Simulation summary

Task: estimate the hybrid DFT (HSE06) result for the (110) surface of La5As4Bi in I4/mmm (12.4 Å film).
Answer: D(E) averaged from about 0.2 eV below to about 0.2 eV above EF 0.035 states/eV per atom

Task: estimate the hybrid DFT (HSE06) result for a film, in (0001) orientation, of CuPd₃ (approximately 9 Å thick, with Au on the outermost Cu sites).
Answer: D(E) averaged from about 0.2 eV below to about 0.2 eV above EF 0.760 states/eV per atom

Q: What does DFT (r2SCAN) give for neutral Mg on the Cu site in CuMg₂Ca₂P₃ in #194 (48-atom supercell)?
A: The average outward relaxation of the first-neighbor shell around the defect is 0.081 Å and the maximum host-atom displacement Δr_max is 0.128 Å.

Task: estimate the DFT-PBEsol result for Ni₃CoFe(112̄0) in #160 (slab thickness = 7.4 Å).
Answer: surface formation energy 2.74 J m-2

Task: estimate the PBEsol+DMFT result for Zn3V2O8 in Cmce.
Answer: long-time d-shell moment in the paramagnet (maximum over sites) 0.008 Bohr magnetons and largest unscreened (instantaneous) d-shell local moment 1.477 Bohr magnetons

Task: estimate the hybrid DFT (HSE06) result for the (001) surface of LaFeSi2 in Cmcm (4.0 Å film).
Answer: calculated band-gap energy 0.00 eV

Q: What does hybrid DFT (HSE06) give for substitutional Zn on the In site in SnIn in #59 (12.5% Zn substitution)?
A: The D(E) averaged from about 0.4 eV below to about 0.4 eV above EF is 0.413 states/eV per atom.

Task: estimate the DFT (r2SCAN) result for Au₄YLa in #123.
Answer: unit-cell edge length a 3.807 Å, lattice parameter c 9.262 Å, ρ 12.56 g/cm³, mean distance to the closest neighbouring atom 2.995 Å and min. internuclear distance 2.930 Å

Q: What does PET-OMat-S (machine-learned potential) give for the (110) surface of NbWMo3 in I4mm (8.9 Å film)?
A: The surface formation energy is 2.79 J m-2.

Q: What does PBEsol+DMFT give for Fe₂K₂Rb₄O₅ in #8?
A: The long-time d-shell moment in the paramagnet (maximum over sites) is 3.771 Bohr magnetons and the largest unscreened (instantaneous) d-shell local moment is 3.834 Bohr magnetons.

Q: What does DFT (r2SCAN) give for the (110) surface of Fe2GeSi in P4/mmm (7.9 Å film)?
A: The D(E) averaged from about 0.2 eV below to about 0.2 eV above EF is 0.561 states/eV per atom.

Task: estimate the rVV10 result for NbSe₂IBr in #2 (remark: doubtful).
Answer: mh* (harmonic average over directions) 1.430 m0